PET-OMAD-S (machine-learned potential) predicts that AlGaInP3 (space group Imm2, No. 44) has a volume of 21.9 Å³ per atom.